AM05 run on Na2Nb2Se3S (space group #156), neutral V_Na (next to 3 S and 3 Se), 32-atom cell (remark: doubtful) finished: net spin magnetic moment per cell = 0.042 Bohr magnetons, maximum local spin moment = 0.009 Bohr magnetons
r²SCAN run on FeGa3 (space group #136), Hf_Ga (2-fold site), 1 in 24 (remark: doubtful) finished: net spin magnetic moment per cell = 1 Bohr magnetons, maximum local spin moment = 0.806 Bohr magnetons
HSE run on MgHg2ZnS4 (space group #156), Li_Hg (site 2 of 2), 1 in 8 (remark: doubtful) finished: net spin magnetic moment per cell = 0.000 Bohr magnetons, maximum local spin moment = 0.000 Bohr magnetons
rVV10 run on VAl2Cl8 (space group #15), neutral native vanadium interstitial, 44-atom cell finished: net spin magnetic moment per cell = 11 Bohr magnetons, maximum local spin moment = 2.552 Bohr magnetons
rVV10 run on AuAsS4 (space group #2), Ge_As, 16.7% Ge (remark: doubtful) finished: net spin magnetic moment per cell = 0.248 Bohr magnetons, maximum local spin moment = 0.052 Bohr magnetons
EV93 run on Cd3SnSe4 (space group #121), Li_Sn, 1 in 4 (remark: doubtful: the moment doesn't fit the electron count, so bands are partly filled on this k-mesh) finished: net spin magnetic moment per cell = 0.780 Bohr magnetons, maximum local spin moment = 0.082 Bohr magnetons
HSE run on MgCd3Te4 (space group #6), neutral V_Cd (site 3 of 3), 32-atom cell (remark: doubtful) finished: net spin magnetic moment per cell = 2 Bohr magnetons
GGA-PBEsol run on BaLaNO (space group #29), neutral V_La, 32-atom cell finished: net spin magnetic moment per cell = 3 Bohr magnetons, maximum local spin moment = 0.418 Bohr magnetons
r²SCAN run on Ba3MnGe2O8 (space group P-3m1), neutral O vacancy (2-fold site), 28-atom cell finished: net spin magnetic moment per cell = 9.999 Bohr magnetons, maximum local spin moment = 4.524 Bohr magnetons
GGA-PBEsol run on Bi2Sb2S3Te3, Zr_Bi in a sheet, 1 in 4 (remark: doubtful) finished: net spin magnetic moment per cell = 0.329 Bohr magnetons, maximum local spin moment = 0.030 Bohr magnetons
GGA-PBEsol run on RuIr3Co3 (space group #176), Cu_Ru, 1 in 4 (remark: doubtful) finished: net spin magnetic moment per cell = 15.29 Bohr magnetons
GGA-PBEsol run on Ga5AlN5As (space group #156), neutral V_As, 48-atom cell (remark: doubtful) finished: net spin magnetic moment per cell = 0.136 Bohr magnetons, maximum local spin moment = 0.007 Bohr magnetons
HSE run on rocksalt CdO, vanadium substitutional on Cd, 1 in 16 (remark: doubtful: the k-mesh, or the interpolation on it, may be too coarse) finished: net spin magnetic moment per cell = 2.037 Bohr magnetons, maximum local spin moment = 1.953 Bohr magnetons
HSE06+SOC run on zincblende GaP (space group #216), Ru_Ga, 1 in 27 (remark: doubtful) finished: net spin magnetic moment per cell = 0.970 Bohr magnetons
GGA-PBEsol run on Nb3Al2C (space group #213), Cr_Nb, 4.17% Cr (remark: doubtful: the moment doesn't fit the electron count, so bands are partly filled on this k-mesh) finished: net spin magnetic moment per cell = 1.615 Bohr magnetons, maximum local spin moment = 1.265 Bohr magnetons
r²SCAN run on Ga6N4PAs (space group #156), Fe_Ga (site 5 of 6), 1 in 18 (remark: doubtful: the moment doesn't fit the electron count, so bands are partly filled on this k-mesh) finished: net spin magnetic moment per cell = 4.125 Bohr magnetons, maximum local spin moment = 3.656 Bohr magnetons